Simulation summary

formula & symmetry & functional & electronic permittivity in HSE06 & observed \\
\hline
NaLuMg(CN2)F4 & Pnma & HSE06, on the structure from r2SCAN & 2.35 & - \\
HfNI & Pmmn & HSE06, on the structure from r2SCAN+D4 & 5.25 & - \\
orthorhombic RbLu2F7 & Cmmm, no. 65 & HSE06, on the structure from r2SCAN & 2.09 & - \\
rhombohedral Au2Se & R-3m, no. 166 & HSE06, on the structure from r2SCAN+rVV10 & 7.74 & - \\
triclinic Mg(ClO2)2 & P-1, no. 2 & HSE06, on the structure from r2SCAN+rVV10 & 2.78 & - \\
triclinic CaBiHg2F7 & P1, no. 1 & HSE06, on the structure from r2SCAN & 2.93 & - \\
ZnBe(SeCN)4 & P21 & HSE06, on the structure from r2SCAN & 2.99 & - \\
cubic AgScS2 & Fd-3m, no. 227 & HSE06, on the structure from r2SCAN+rVV10 & 7.26 & - \\
orthorhombic CaLaO(BO3) & Pmm2, no. 25 & HSE06, on the structure from r2SCAN & 3.17 & - \\
triclinic MoO3·2H2O & P1, no. 1 & HSE06, on the structure from r2SCAN+rVV10 & 3.17 & - \\
BeAl2O4 & R32 & HSE06, on the structure from r2SCAN & 2.21 & - \\
tetragonal CdZn(SCN)4 & I-4, no. 82 & HSE06, on the structure from r2SCAN & 3.09 & - \\
SiB2O5 & R32 & HSE06, on the structure from r2SCAN+rVV10 & 2.02 & - \\
monoclinic RbSc(SO4)2 & C2/m, no. 12 & HSE06, on the structure from r2SCAN+rVV10 & 2.42 & - \\
tetragonal Li2Be2SbAs & P-4m2, no. 115 & HSE06, on the structure from r2SCAN & 10.36 & - \\
MgTa2(BO3)4 & P-1 & HSE06, on the structure from r2SCAN & 3.33 & - \\
tetragonal CsSn2Cl5 & I4/mcm, no. 140 & HSE06, on the structure from r2SCAN+rVV10 & 3.70 & - \\
monoclinic Ba[BO(OH)2]2 & C2/m, no. 12 & HSE06, on the structure from r2SCAN & 2.41 & - \\
orthorhombic GaAl3O6 & Pna21, no. 33 & HSE06, on the structure from r2SCAN & 3.16 & - \\
rhombohedral LiBe2(BO3)F2 & R32, no. 155 & HSE06, on the structure from r2SCAN+rVV10 & 1.76 & - \\
trigonal Na3AlF6 & P-31c, no. 163 & HSE06, on the structure from r2SCAN+rVV10 & 1.73 & - \\
cubic Ba2PtTe & Fm-3m, no. 225 & HSE06, on the structure from r2SCAN+rVV10 & 10.96 & - \\
rhombohedral PbMg(CO3)2 & R-3, no. 148 & HSE06, on the structure from r2SCAN & 3.16 & - \\
ThO2 & Fm-3m & HSE06, on the structure from r2SCAN & 4.26 & electronic permittivity 4.3 (square of refractive index above lattice frequencies) \\
cubic MgSc2O4 & Fd-3m, no. 227 & HSE06, on the structure from r2SCAN & 3.46 & - \\
SnP2O7 & R-3 & HSE06, on the structure from r2SCAN+rVV10 & 2.53 & - \\
MgHfF6 & R-3 & HSE06, on the structure from r2SCAN & 1.92 & - \\
triclinic KCO2(NO3) & P1, no. 1 & HSE06, on the structure from r2SCAN & 1.96 & - \\
M'-YTaO4 & P2/c, no. 13 & HSE06, on the structure from r2SCAN & 4.08 & - \\
double perovskite Ba2YSbO6 & - & HSE06, on the structure from r2SCAN+rVV10 & 3.80 & - \\
Ba2ZnO2I2 & C2/m & HSE06, on the structure from r2SCAN+rVV10 & 3.91 & - \\
tetragonal K2Zn(N3)4 & P-4, no. 81 & HSE06, on the structure from r2SCAN & 2.04 & - \\